Calculated properties

We ran hybrid DFT (HSE06) on I substituting for Te in Y2Se2Te in Immm (1 in 7) and found that its substitution energy is 0.74 eV.
When substitutional Fe on the Co site (12-fold site) in cubic tetracobalt nitride in No. 221 (on 1 of 32 sublattice sites) is calculated with AM05 (remark: doubtful: it includes the strain energy of another functional's geometry), the substitution energy is -0.32 eV.
We ran hybrid DFT (HSE06) on substitutional N on the P site (site 1 of 4) in monoclinic Ga5AlP4As2 in No. 6 (on 1 of 8 sublattice sites) (remark: doubtful: it includes the strain energy of another functional's geometry) and found that its substitution energy is 1.47 eV.
When substitutional Bi on the Sb site in hexagonal Sc2AsSb in No. 194 (on 1 of 8 sublattice sites) is calculated with DFT-PBEsol, the substitution energy is 0.50 eV.
We ran PET-MAD-S 1.6 (machine-learned potential) on substitutional P on the Si site (site 8 of 9) in monoclinic Sn6GeSi9 in No. 8 (on 1 of 27 sublattice sites) and found that its substitution energy is 0.37 eV.
When substitutional In on the Mg site in tetragonal MgRh2Al in No. 123 (on 1 of 8 sublattice sites) is calculated with MS-B86bl (remark: doubtful: it includes the strain energy of another functional's geometry), the substitution energy is -0.23 eV.
We ran DFT (r2SCAN) on substitutional Ge on the Sb site (site 4 of 7) in monoclinic InGa5AlSb7 in No. 8 (on 1 of 21 sublattice sites) and found that its substitution energy is 0.64 eV.
When substitutional Fe on the Ni site (12-fold site) in tetragonal TiNi5Si in No. 123 (on 1 of 20 sublattice sites) is calculated with r²SCAN+rVV10, the substitution energy is 1.07 eV.
When substitutional Li on the Zn site in tetragonal MgTiZn2 in No. 123 (on 1 of 16 sublattice sites) is calculated with hybrid DFT (HSE06), the substitution energy is 0.69 eV.
We ran DFT (r2SCAN) on substitutional Ti on the Cu site in wurtz-stannite MgCu2SiS4 (on 1 of 8 sublattice sites) and found that its substitution energy is 0.73 eV.
When Ge substituting for Au in A15 V3Au in Pm-3n (1 in 8) is calculated with MS-PBEl (remark: doubtful: it includes the strain energy of another functional's geometry), the substitution energy is -1.36 eV.
We ran SevenNet-0 (machine-learned potential) on substitutional Al on the Pt site (site 2 of 2) in tetragonal FePt3 in No. 123 (on 1 of 24 sublattice sites) and found that its substitution energy is -2.06 eV.
When substitutional O on the C site (site 2 of 4) in monoclinic NbTi5C6 in No. 10 (on 1 of 24 sublattice sites) is calculated with hybrid DFT (HSE06), the substitution energy is -3.81 eV.
We ran revTPSS on substitutional Hf on the W site in tetragonal tungsten digermanide in No. 139 (on 1 of 9 sublattice sites) (remark: doubtful: it includes the strain energy of another functional's geometry) and found that its substitution energy is -1.11 eV.
When Ga substituting for Co in CoPtF6 in R-3 (1 in 4) is calculated with DFT-PBEsol, the substitution energy is -2.17 eV.
When La substituting for Sr (12-fold site) in Sr3In11 in C2/m (1 in 6) is calculated with DFT (r2SCAN) (remark: doubtful: it includes the strain energy of another functional's geometry), the substitution energy is -0.19 eV.